compound & symmetry & case & method & result \\
\hline
Sm₄Be₂Al₂O₁₁ & C2 & - & r2SCAN & ΔHf -3.45 eV per atom \\
Sb₂AsSe₂ & C2/m & - & r²SCAN+D4 & G-modulus 18 GPa; E-modulus 46 GPa \\
epsilon-Cu3Sb & Pmmn & - & r2SCAN & density 8.88 g cm⁻³; decomposition energy ΔEd (compound minus competing phases) 101 meV/atom; atomisation energy per atom 3.46 eV per atom; electronic density of states at the Fermi level N(EF) 0.26 per eV per atom \\
Mo₂Te₃Se & Cmce & - & r²SCAN+rVV10 & G-modulus 29 GPa; E-modulus 71 GPa \\
Ca₂BeZn₃P₄ & P2₁/m & (001) face & r2SCAN & ionization energy 4.69 eV \\
Sc₃AlO₆ & R3̄ & Ruᵢ & r²SCAN, against HSE06's band edges & EC − ED 1.88 eV; acceptor CTL w.r.t. VBM 5.00 eV; energy separation between the deepest defect level and the nearest band edge 1.99 eV \\
TaPt₂ & P3̄m1 & - & r2SCAN & density 19.70 g cm⁻³; atomisation energy per atom 6.85 eV per atom; electronic density of states at the Fermi level N(EF) 0.676 per eV per atom \\
CaCu₂GeS₄ & I4̄2m & - & r²SCANh & calculated direct gap Eg^dir 2.45 eV; bandgap calculated with spin–orbit coupling (SOC) 2.35 eV; density 3.74 g cm⁻³; decomposition energy ΔEd (compound minus competing phases) 48 meV/atom \\